PdPtTe2 (P-6m2), 2 + 2 superlattice by PBEsol -> average volume per atom 21.2 A^3/atom
wurtzite magnesium selenide (P63mc, #186) by PBEsol -> average volume per atom 26.1 A^3/atom
orthorhombic FeMnMo2V4 (Pmm2, #25) by HISS -> average volume per atom 12.8 A^3/atom
monoclinic HfRbCsF4Br2 (P2/m, #10), (2,2) superlattice by PBEsol -> average volume per atom 26.8 A^3/atom
tetragonal AlWTa2 (P4/mmm, #123) by PBEsol -> average volume per atom 16.6 A^3/atom
NiPdAl (P4/nbm), 2 + 2 superlattice by PBEsol -> average volume per atom 13.3 A^3/atom
monoclinic Zr6Si2BC (C2/m, #12), (1,1) superlattice by r2SCAN -> average volume per atom 17.7 A^3/atom
orthorhombic GaAlNi2Pd2Pt2 (Pmmm, #47), (1,1) superlattice by HSE06 (remark: doubtful) -> average volume per atom 13.9 A^3/atom
SnPbO2 (P21/m), 2 + 2 superlattice by rev-vdW-DF2 -> average volume per atom 19.2 A^3/atom
MnSeS (P3m1), 1 + 1 superlattice by rev-vdW-DF2 -> average volume per atom 18.5 A^3/atom
cubic RhCoCr6 (Pm-3, #200), (1,1) superlattice by PBEsol -> average volume per atom 11.5 A^3/atom
orthorhombic Nb2Ti (Cmcm, #63) by r2SCAN -> average volume per atom 17.7 A^3/atom
orthorhombic In4RhCo (Pmmm, #47), (1,1) superlattice by vdW-DF-cx -> average volume per atom 20.3 A^3/atom
zincblende germanium carbide by r2SCAN -> average volume per atom 11.9 A^3/atom
A15 Ta3Ge (Pm-3n) by PBEsol -> average volume per atom 16.8 A^3/atom
ScInN2 (Pmn21), 2 + 2 superlattice by r2SCAN -> average volume per atom 15.1 A^3/atom